Q: What does GAM give for Rh3Ti in Pm-3m, No. 221?
A: The lowest q = 0 optical phonon frequency ν_opt (minus sign if imaginary) is 182.9 1/cm.